Computed values

near-interfacial H_i defect in an a-HfO2/a-InGaZn4O7 stack, 2.7 Å deep in the amorphous HfO2 measured from interface #1, number of bonds: 1 to O for charge +1 e, 1 to Ga and 1 to Zn for charge -1 e by HSE (remark: one site in one model; this method missed its lab check) => A_iso(1H) of the atom with the highest spin population, q = 0 1333.8 MHz
interstitial H near the interface of amorphous Al2O3 on amorphous InGaZn4O7, 3.9 Å into the amorphous InGaZn4O7 from interface 2, bonded to 1 O at charge +1, bonded to 1 In + 1 Zn at charge -1 by HSE (remark: one site in one model; this method missed its lab check) => A_iso(1H) of the atom with the highest spin population, q = 0 1258.6 MHz
interstitial H near the interface of SiO2 on the polar faces of GaN, 4.8 Å into the GaN from interface 2, the N face, (000-1), of GaN against SiO2, bonded to 1 N at charge +1, bonded to 3 Ga at charge -1 by HSE (remark: one site in one model; this method missed its lab check) => A_iso(1H) of the atom with the highest spin population, q = 0 1163.4 MHz